Simulation summary

Crystal; System; Functional; Remark; Effective correlation energy U_eff at charge state 0 [eV]
oxygen vacancy near the a-La2O3/a-SiO2 interface; 4.6 Å into the amorphous SiO2 from interface 2, at a site bonded to 2 Si; r²SCAN; "one site in one model; includes a wider rearrangement of the stack; not converged with the cell's size; the same calculation in HSE06 missed its lab check"; 4.46